Calculated properties

1. clean (0001)-oriented α-Al2O3 surface, C atom (in C5H7O2; bonded to O and 2 C; one of 2 alike) of reacted acetylacetone (enol) (split into C5H7O2 (on Al) and H (on O)), surface coverage 0.73 nm⁻²: r²SCAN ΔSCF on r²SCAN+rVV10 geometries (remark: not checked against measurements; other products may be lower) initial-state part of the C 1s shift (relative to C bonded to O and 2 C in gaseous Hacac, C-O 1.25 Å, C-C 1.43 to 1.50 Å) 0.90 eV
2. α-cristobalite SiO2 (101) with silanol number αOH = 4.9 nm⁻² (single silanols), C atom (in C8H8O2Ru; bonded to O and Ru; one of 2 alike) of the adsorbed product of the step Ru(chd)(CO)3 → Ru(chd)(CO)2* + CO (chd = 1,3-cyclohexadiene), surface coverage 0.61 nm⁻²: r²SCAN ΔSCF on r²SCAN+rVV10 geometries (remark: not checked against measurements; the product may have lower forms) initial-state part of the C 1s shift (relative to C bonded to O and Ru in gaseous Ru(chd)(CO)3) -0.20 eV